Simulation summary

crystal	system	method	remark	In 1s XPS binding energy shift (initial-state approximation) referenced to the mean of all In sites in the defect-free film [eV]	In 1s binding energy shift without final-state effects, relative to the same atom in the absence of the defect [eV]
amorphous InGaZnO4 (cooled at 3 K/ps)	In atom (bonded to 6 O; 3.59 Å from the defect) at an O vacancy (charge +2; the missing O was bonded to 1 In, 1 Ga and 1 Zn; nearest metals Zn at 2.2 Å, Ga at 2.5 Å, In at 2.7 Å, Ga at 3.2 Å and In at 3.4 Å)	DFT-r2SCAN	not checked against measurements; a learned potential made the glass; without the cell's charged background, about 0.2 eV higher per unit of positive charge; with the core hole its sign may differ	0.64	0.16